BaInGa3 (space group I-4m2), +2% biaxial strain in the (001) plane; r2SCAN (remark: without LO-TO splitting); top zone-centre optical mode: 194 cm⁻¹
L12 Fe$_3$Ga; r2SCAN (remark: without LO-TO splitting); top zone-centre optical mode: 309 cm⁻¹
TaPd$_2$ (space group Immm, #71), +3.6% biaxial strain in the (001) plane; r2SCAN (remark: without LO-TO splitting); top zone-centre optical mode: 206 cm⁻¹
In6P4SbAs (space group Cm), +1.5% biaxial strain in the (010) plane; SevenNet-0 (machine-learned potential) (remark: without LO-TO splitting); top zone-centre optical mode: 295 cm⁻¹
MgLaPtGe$_2$ (space group I-4m2, #119); WC (remark: without LO-TO splitting); top zone-centre optical mode: 309 cm⁻¹
ordered Hg$_{0.5}$Zn$_{0.5}$Se (space group R3m, #160); PET-OMat-S (machine-learned potential) (remark: without LO-TO splitting); top zone-centre optical mode: 210 cm⁻¹
GaAl$_3$AsBi$_3$ (space group P3m1, #156), on the lattice of GaAl3AsSb3; PBEsol (remark: without LO-TO splitting); top zone-centre optical mode: 365 cm⁻¹
BaRaCaTeO$_6$ (space group F-43m, #216); PBEsol+D3(BJ) (remark: without LO-TO splitting); top zone-centre optical mode: 737 cm⁻¹
K2YO6I (space group Fm-3m), +3% biaxial strain in the (001) plane, other dimensions held; rVV10 (remark: without LO-TO splitting); top zone-centre optical mode: 692 cm⁻¹
Li2SrTiO4 (space group I-42m); BEEF-vdW (remark: without LO-TO splitting); top zone-centre optical mode: 696 cm⁻¹
Sr3PdAs4 (space group Immm), +2.4% biaxial strain in the (001) plane, other dimensions held; PBEsol (remark: without LO-TO splitting); top zone-centre optical mode: 219 cm⁻¹
GaAl3N3P (space group Amm2); PET-OMat-S (machine-learned potential) (remark: without LO-TO splitting); top zone-centre optical mode: 584 cm⁻¹
TaNb2Mo5 (space group I4/mmm), -0.5% biaxial strain in the (001) plane; PET-OMat-S (machine-learned potential) (remark: without LO-TO splitting); top zone-centre optical mode: 249 cm⁻¹
BaIn2H2 (space group P-3m1); PET-OMAD-S (machine-learned potential) (remark: without LO-TO splitting); top zone-centre optical mode: 1087 cm⁻¹
chalcopyrite LiInTe$_2$ (space group I-42d, #122), +1.6% biaxial strain in the (110) plane; PBEsol (remark: without LO-TO splitting); top zone-centre optical mode: 319 cm⁻¹
LiScCu$_4$ (space group F-43m, #216); HSE06 (remark: without LO-TO splitting); top zone-centre optical mode: 330 cm⁻¹
PdSeO$_4$ (space group C2/c, #15), +3.6% uniaxial strain along [100], other dimensions held; PBEsol (remark: without LO-TO splitting); top zone-centre optical mode: 796 cm⁻¹
Au$_2$N$_2$C$_2$SO (space group Pm, #6), on the lattice of Ag2N2C2SO; r2SCAN+D3(BJ) (remark: without LO-TO splitting); top zone-centre optical mode: 2239 cm⁻¹
YPt$_3$Ge (space group P4mm, #99); PET-MAD-S 1.6 (machine-learned potential) (remark: without LO-TO splitting); top zone-centre optical mode: 296 cm⁻¹
Ba$_2$LaNbO$_6$ (space group C2/m, #12); HSE06 (remark: without LO-TO splitting); top zone-centre optical mode: 778 cm⁻¹
Ti$_7$NbC$_4$ (space group R3m, #160); PBEsol (remark: without LO-TO splitting); top zone-centre optical mode: 728 cm⁻¹
RbNa$_2$YCl$_6$ (space group R3, #146); PBEsol (remark: without LO-TO splitting); top zone-centre optical mode: 263 cm⁻¹
RhPdAg$_4$ (space group Pmmm, #47); SevenNet-0 (machine-learned potential) (remark: without LO-TO splitting); top zone-centre optical mode: 181 cm⁻¹
HgCu$_4$ (space group I4/m, #87), -2% uniaxial strain along [110]; r2SCAN (remark: without LO-TO splitting); top zone-centre optical mode: 201 cm⁻¹